DFT results

According to DFT-PBEsol, strontium copper germanide (SrCu₂Ge) in R3̄m has a formation enthalpy of -0.28 eV per atom.
At the DFT-r2SCAN level, Cu₂HgSnSe₂Te₂ in Fmm2 shows a lowest optical phonon frequency at Γ (imaginary shown as negative) of 31.70 1/cm.
According to DFT-HSE06, TlSbF4 in C2 (-1% biaxial strain in the (001) plane) has a lowest optical phonon frequency at Γ (imaginary shown as negative) of 39.71 1/cm.
At the DFT-PBEsol level, BaCaNi in P21/m (+1% uniaxial strain along [100]) (remark: without LO-TO splitting) shows a maximum zone-center phonon frequency (no LO-TO splitting) of 180 1/cm.
At the DFT-r2SCAN level, ordered Nb₀.₅Ta₀.₅Al in Cmmm (remark: doubtful) shows a mean carrier speed at the Fermi energy of 4.941 10⁵ m/s.
At the DFT (LDA) level, Ge₃C in R3̄m (+2.4% biaxial strain in the (0001) plane, other dimensions held) shows a density of states within about 0.2 eV of the Fermi energy of 0.062 states/eV per atom, a strain-induced change in total energy of 12.96 meV/atom and a mean in-plane stress σ_∥ (positive = tensile) of 5.193 GPa.
At the DFT-HSE06 level, intermetallic IrCuZnSn in I4̄m2 shows an elastic constant C13 of 130.1 GPa, an elastic constant C33 of 255.1 GPa, an elastic constant C44 of 77.35 GPa, a ν_VRH of 0.323, a longitudinal sound speed in the polycrystalline material of 4.525 km/s and a S-wave velocity of the polycrystalline material of 2.313 km/s.
At the DFT-HSE06 level, K₂MoOF₅ in I4mm shows a formation enthalpy of -2.74 eV per atom.
At the DFT (LDA) level, Mg2CdHgZn2Te6 in P2 (+2.4% biaxial strain in the (001) plane, other dimensions held) (remark: doubtful: the gap is so narrow that the bands may be crossed or inverted) shows a calculated energy gap of 0.02 eV.
At the DFT-HSE06 level, InB₂As₃ in Imm2 shows a calculated smallest direct gap of 0.825 eV.
At the PET-OMAD-S+D3(BJ) (machine-learned potential) level, LaCl₂I in R3̄m shows an elastic constant C44 of 19.26 GPa and a ν_VRH of 0.335.
According to MS2, intermetallic Rh₂PdAl in P4/mmm (on the lattice of Rh2CuAl) has a density of states within about 0.2 eV of the Fermi energy of 0.824 states/eV per atom and a mean carrier speed at the Fermi energy of 3.254 10⁵ m/s.